Calculated properties

Task: estimate the RPBE result for a W_Ru substitutional defect at the Σ9 (221)[1-10] symmetric tilt GB in RuAl (CsCl type) (one impurity atom per 0.80 nm²) (remark: not checked against measurements).
Answer: solute binding energy at the most stable site relative to a substitutional site in bulk RuAl, negative if bound -0.98 eV

Task: estimate the CCSD(T)//ωB97X-D3(BJ) result for the gas-phase dissociative ionization e⁻ + SbMe2(NEtMe) → SbMe(NEtMe) + CH3⁺ + 2 e⁻ (remark: not checked against measurements).
Answer: thermochemical reaction threshold ΔE(0 K) 12.25 eV

Task: estimate the r²SCAN result for an O atom (bonded to 1 In and 2 Ga; 3.43 Å from the defect) at two interstitial H from a split H2 (charge 0; as one H on metal and a hydroxyl; the metals nearest to either H are Zn at 1.9 Å, In at 1.9 Å, Ga at 2.4 Å, In at 2.5 Å and Zn at 3.2 Å) in low-density amorphous InGaZnO4 (4.75 g/cm³) (remark: not checked against measurements; a learned potential made the glass; with the core hole its sign may differ).
Answer: initial-state contribution to the O 1s binding energy shift from the average over O atoms in the defect-free film 0.28 eV and O 1s binding energy shift in the initial-state approximation, relative to the same atom without the defect -0.07 eV

Q: What does PBEsol ΔSCF on r²SCAN geometries give for the Cu–B complex (Cu_i–B_Si) in alpha-quartz SiO2 (charge 0, atom: Cu with 4 O at 2.00 to 2.41 Å and 1 B at 2.59 Å, part of the defect) (remark: such values missed their lab check, which had only other elements)?
A: The Cu 2p core-level binding energy shift relative to interstitial Cu in charge state +1 is -1.57 eV.

Task: estimate the r²SCAN+rVV10//rev-vdW-DF2 result for CCF2 adsorbed on the Ir(100) surface (remark: the same calculation in rev-vdW-DF2 missed its lab check).
Answer: ΔE_f (vs. CH4(g), HF(g), H2(g)) 2.97 eV

Task: estimate the r²SCAN+rVV10 result for the reaction O-AlEt2* + O3 → O-AlEt(CH2CH2-OOOH)* (oxidant's insertion; following O-H* + AlEt3 → O-AlEt2* + C2H6; the grafted Al is bonded to one O and one OH of the surface) on hydroxylated α-Al2O3 substrate, (0001) face, bridging OH site density 15.3 nm⁻² (in-plane supercell area 1.37 nm²).
Answer: zero-point energy correction to the transition-state energy relative to the separated reactants -0.10 eV and change in the product's energy relative to the separated reactants on including ZPE 0.14 eV

Q: What does LAK ΔSCF on r²SCAN geometries give for a Zn atom (neighbours O at 1.91, 2.00 and 2.12 Å; H at 1.58 Å; nearest metal Zn at 2.92 Å; 1.58 Å from the defect) at an O vacancy with one H 2.2 Å away (charge -1; as H on metal; the missing O was bonded to 1 Ga and 3 Zn; the metals nearest to the vacant site are Zn at 1.5 Å, Zn at 1.9 Å, Zn at 2.1 Å, Ga at 2.3 Å and Ga at 3.4 Å) in amorphous Ga-Zn oxide (Ga:Zn = 1:1) (remark: not checked against measurements; a learned potential made the glass; the structure isn't a minimum in HSE06; metals trap two of the electrons; without the cell's charged background, about 0.2 eV higher per unit of positive charge)?
A: The E_B(Zn 2p) − ⟨E_B(Zn 2p, defect-free film)⟩ is -0.17 eV.

Q: What does rev-vdW-DF2//r²SCAN+rVV10 give for a neutral Te atom on Si's site in clean Si(001)-2×1 terminated by a monolayer of Ge (in-plane supercell area 2.36 nm²) (remark: r2SCAN+rVV10 missed its lab check; includes a rearrangement of the surface; may include the trapping of the dopant's carrier)?
A: The third-layer segregation energy under a dimer row, referenced to the ninth layer, negative if favourable is -0.75 eV and the E_seg, 9th → 4th layer, under a dimer row (negative if favorable) is -0.98 eV.